First-principles data

CoCr$_{3}$Te$_{8}$ [C2/m]
functional: r²SCAN+rVV10
states at the Fermi level per eV per atom of its element (Co 3d): 0.82
states at the Fermi level per eV per atom of its element (Cr 3d): 0.31
states at the Fermi level per eV per atom of its element (Te 5s): 0.011
states at the Fermi level per eV per atom of its element (Te 5p): 0.47

Ba$_{2}$MgRh$_{4}$Sn$_{3}$ [P$\bar{4}$m2]
functional: r2SCAN
interband ε2 (0.5 eV): 60
interband ε2 (0.75 eV): 49
interband ε2 (1 eV): 31
interband ε2 (1.25 eV): 23
interband ε2 (1.5 eV): 18
interband ε2 (2 eV): 15

CuSe$_{2}$Y$_{3}$ [C2/m]
functional: r2SCAN
field gradient Vzz (Cu): -2.59 ×10²¹ V/m²
field gradient's asymmetry (Cu): 0.19
quadrupole coupling size (Cu): 13.8 MHz
highest NQR line (Cu): 6.93 MHz

CoNi$_{4}$O$_{8}$ [C2/m]
functional: r²SCAN+U
states at the Fermi level per eV per atom of its element (Ni 3d): 0.10
states at the Fermi level per eV per atom of its element (Co 3d): 0.12
states at the Fermi level per eV per atom of its element (O 2p): 0.12

KPdSe$_{3}$U [Cmcm]
functional: r²SCAN+rVV10
hole mass (along a): 1.8 m_e
hole mass (along c): 2.1 m_e
hole mass (along b): 19 m_e

Y$_{3}$Fe$_{4}$CmO$_{12}$ [Pm]
functional: r²SCAN+U shifted to the HSE06 gap
onset of direct absorption at 1 per μm: 3.71 eV
theoretical onset above band gap: 0.07 eV
onset of direct absorption at 10 per μm: 3.93 eV
direct absorption at 589 nm: 0.00 per μm
efficiency of an ideal solar cell 0.5 μm thick by direct absorption: 0.6 %

LaCu4Ge2 [Cmmm]
functional: r2SCAN
elastic constant (C44): 58.9 GPa
elastic constant (C55): 39.1 GPa
elastic constant (C66): 66.0 GPa

strontium nitride bromide [R$\bar{3}$m]
functional: r2SCAN
electron density of states mass: 1.3 m_e
effective density of conduction states at 300 K: 3.7e+19 per cm³
distance to the next conduction band: 1.67 eV
hole mass: 13 m_e
hole density of states mass: 28 m_e
effective density of valence states at 300 K: 3.8e+21 per cm³